First-principles data

Within r²SCAN+rVV10, a neutral N atom on Si's site in clean strained Si(001)-(2×1), ε_∥ = +1.5% (2.44 nm² surface cell) is found to have a mean N–host bond length at a layer-9 site of 1.85 angstrom.